Calculated properties

## zirconium oxide (Ccce), N_O defect, 25% N doping, -3.6% biaxial strain in the (110) plane
revTPSS results
total magnetic moment per cell: 0.987 μ_B
maximum spin magnetic moment on a single atom: 0.458 μ_B